Calculated properties

G0W0@ωB97X-D3(BJ)//ωB97X-D3(BJ) predicts that gaseous SbCl3(PMe3) (name: trichloro(trimethylphosphine)antimony) (remark: not checked against measurements) has a binding energy of occupied level 14 (counted from the highest, with levels of like energy grouped) of 23.6 eV, a binding energy of occupied level 15 (counted from the highest, with levels of like energy grouped) of 23.9 eV and a binding energy of occupied level 16 (counted from the highest, with levels of like energy grouped) of 25.7 eV.

G0W0@ωB97X-D3(BJ)//ωB97X-D3(BJ) gives gaseous InF3(PMe3) (name: trifluoro(trimethylphosphine)indium) (remark: not checked against measurements) a binding energy of occupied level 14 (counted from the highest, with levels of like energy grouped) of 24.4 eV, a binding energy of occupied level 15 (counted from the highest, with levels of like energy grouped) of 24.5 eV, a binding energy of occupied level 16 (counted from the highest, with levels of like energy grouped) of 26.0 eV and a binding energy of occupied level 17 (counted from the highest, with levels of like energy grouped) of 33.9 eV.

G0W0@ωB97X-D3(BJ)//ωB97X-D3(BJ) predicts that gaseous AlCl2(hfac) (name: dichloro(hexafluoroacetylacetonato)aluminium) (remark: not checked against measurements) has a binding energy of occupied level 14 (counted from the highest, with levels of like energy grouped) of 16.8 eV, a binding energy of occupied level 15 (counted from the highest, with levels of like energy grouped) of 17.2 eV, a binding energy of occupied level 16 (counted from the highest, with levels of like energy grouped) of 17.6 eV, a binding energy of occupied level 17 (counted from the highest, with levels of like energy grouped) of 17.8 eV, a binding energy of occupied level 18 (counted from the highest, with levels of like energy grouped) of 18.0 eV and a binding energy of occupied level 19 (counted from the highest, with levels of like energy grouped) of 18.9 eV.

G0W0@ωB97X-D3(BJ)//ωB97X-D3(BJ) gives gaseous SiCl3(O2CH) (name: trichloro(formato)silane) (remark: not checked against measurements) a binding energy of occupied level 14 (counted from the highest, with levels of like energy grouped) of 22.3 eV, a binding energy of occupied level 15 (counted from the highest, with levels of like energy grouped) of 25.9 eV, a binding energy of occupied level 16 (counted from the highest, with levels of like energy grouped) of 26.8 eV, a binding energy of occupied level 17 (counted from the highest, with levels of like energy grouped) of 32.3 eV and a binding energy of occupied level 18 (counted from the highest, with levels of like energy grouped) of 34.6 eV.

G0W0@ωB97X-D3(BJ)//ωB97X-D3(BJ) predicts that gaseous ZnEt2(OH2) (name: aquadiethylzinc) (remark: not checked against measurements) has a binding energy of occupied level 14 (counted from the highest, with levels of like energy grouped) of 15.7 eV, a binding energy of occupied level 15 (counted from the highest, with levels of like energy grouped) of 16.2 eV, a binding energy of occupied level 16 (counted from the highest, with levels of like energy grouped) of 19.5 eV, a binding energy of occupied level 17 (counted from the highest, with levels of like energy grouped) of 19.6 eV, a binding energy of occupied level 18 (counted from the highest, with levels of like energy grouped) of 19.6 eV and a binding energy of occupied level 19 (counted from the highest, with levels of like energy grouped) of 23.4 eV.

G0W0@ωB97X-D3(BJ)//ωB97X-D3(BJ) gives gaseous ZnCpEt (name: (cyclopentadienyl)(ethyl)zinc) (remark: not checked against measurements) a binding energy of occupied level 14 (counted from the highest, with levels of like energy grouped) of 22.5 eV, a binding energy of occupied level 15 (counted from the highest, with levels of like energy grouped) of 23.5 eV and a binding energy of occupied level 16 (counted from the highest, with levels of like energy grouped) of 27.0 eV.

G0W0@ωB97X-D3(BJ)//ωB97X-D3(BJ) predicts that gaseous ZnCl(iPr-amd) (name: chloro(N,N'-diisopropylacetamidinato)zinc) (remark: not checked against measurements) has a binding energy of occupied level 14 (counted from the highest, with levels of like energy grouped) of 14.9 eV, a binding energy of occupied level 15 (counted from the highest, with levels of like energy grouped) of 15.4 eV, a binding energy of occupied level 16 (counted from the highest, with levels of like energy grouped) of 15.6 eV, a binding energy of occupied level 17 (counted from the highest, with levels of like energy grouped) of 15.9 eV, a binding energy of occupied level 18 (counted from the highest, with levels of like energy grouped) of 16.7 eV and a binding energy of occupied level 19 (counted from the highest, with levels of like energy grouped) of 16.7 eV.